Calculations on an O atom (bonded to 1 In, 1 Ga and 2 Zn; to 1 In, 1 Ga and 1 Zn without the defect; 3.80 Å from the defect) at interstitial H (charge +1; as a hydroxyl; nearest metals In at 2.6 Å, Zn at 2.6 Å, In at 2.6 Å, Ga at 2.7 Å and Zn at 2.9 Å) in amorphous InGaZnO₄ cooled from the melt at 3 K/ps with LAK on r2SCAN geometries (remark: such values missed their lab check; a learned potential made the glass; includes a lasting rearrangement of the glass; the sign means little, as η is near 1) yield a C_Q (e²qQ/h) of ¹⁷O of 2.17 MHz.